With DD-PBE0 on HSE06 geometries, we obtain for substitutional zinc on the aluminum site (Zn_Al) in aluminium nitride (AlN) (charge 0, spin 1/2, about C3v symmetry, nucleus: N with 3 Al at 1.85 to 1.89 Å and 1 Zn at 1.97 Å, 3.3 Å from the atom with the most spin, mean of 3 alike) an a_iso(¹⁴N) of 1.84 MHz, a ¹⁴N dipolar HFCC A_dip (A∥ = A_iso + 2A_dip) of 2.88 MHz, a ¹⁴N nuclear quadrupole coupling constant of 0.93 MHz and a local spin population from Voronoi analysis of 0.053 electrons.

Calculations on a cadmium–zinc defect pair (Cd_Ga–Zn_Ga) in gallium mononitride (GaN) (charge 0, spin 1, about C1 symmetry, nucleus: N with 2 Ga at 1.91 to 1.93 Å, 1 Zn at 2.02 Å and 1 Cd at 2.17 Å, with the most spin) with r²SCAN on HSE06 geometries (remark: in a test radical the isotropic part was over 25% off the all-electron value) yield an a_iso(¹⁴N) of 16.0 MHz and a ¹⁴N dipolar HFCC A_dip (A∥ = A_iso + 2A_dip) of 9.61 MHz.

Calculations on a carbon–magnesium defect pair (C_N–Mg_Si) in beta-trisilicon tetranitride (charge 0, spin 1/2, on the N site with 3 Si at a mean 1.73 Å, about C1 symmetry, nucleus: N with 3 Si at 1.73 to 1.74 Å, 2.75 Å from the atom with the most spin) with PBEsol on HSE06 geometries yield an a_iso(¹⁴N) of 8.64 MHz, a ¹⁴N dipolar HFCC A_dip (A∥ = A_iso + 2A_dip) of 3.24 MHz, a ¹⁴N nuclear quadrupole coupling constant of -1.92 MHz and a local spin population from Voronoi analysis of 0.063 electrons.